Simulation summary

Ra2AlAmO5 (P2_1) by DFT (r2SCAN) -> opposite-spin valence band edge below the VBM 2.72 eV, width of the fully spin-polarized energy window above the CBM 0.82 eV